Simulation summary

Calculations on interstitial H in amorphous In-Ga-Zn oxide (In:Ga:Zn = 3:1:1) (168-atom sample no. 7, Fermi level at the conduction band minimum, against ½H2) with r²SCAN (remark: a learned potential made the glass; the activation energy is too high, to judge by measurements) yield a lowest formation energy plus long-range migration barrier (charge +1) of -0.39 eV.